| Compound | Symmetry | Case | Theory | Strain along the (001) plane normal [%] |
|---|---|---|---|---|
| Al2Mo | No. 123 | (001) plane strained biaxially by -0.75% | PBE | 0.381 |
| GaIn3As2Sb2 | No. 115 | (001) plane strained biaxially by +0.75% | PBE | -0.747 |